Calculated properties

ordered Ta0.5Nb2.5B4 (No. 5) by DFT-PBEsol => average volume per atom 10.3 Å^3/atom